First-principles data

Ca2CdBi2 in Cmc21, Hg substituting for Cd, 1 in 6 by PBE0-1/3 => computed max. energy gap near EF 1.280 eV, computed energy gap between occupied and unoccupied states 1.280 eV
(110) InRu₃Nb₂ surface in No. 123, film 9.0 angstroms in thickness by BEEF-vdW => workfunction 4.6 eV
KN₂O₂SF₅ in No. 11 by LDA => computed max. energy gap near EF 3.236 eV, computed energy gap between occupied and unoccupied states 3.236 eV
WNiSi in Pnma by HSE06 => electronic density of states near the Fermi level (within about 0.4 eV) 0.309 states/eV per atom
(110) AuTiZr₂ surface in No. 123, film 8.8 angstroms in thickness by r2SCAN => mean distance to the closest neighbouring atom 2.878 Å, slab thickness d between the centres of the outermost atoms 6.698 Å, shortest interatomic distance d_min 2.788 Å
TlLuS₂ in No. 166, cadmium-for-thallium substitution (CdTl), sublattice concentration 1/7 by PBEsol => ΔE_sub 1.2 eV
Al₂NbTa₃Mo₂C₆ in No. 6 by r2SCAN => E_form -0.3 eV per atom
(010) IrTiSc surface in No. 62, film 8.6 angstroms in thickness by MACE-MPA-0 (machine-learned potential) => surface energy 1.7 J/m2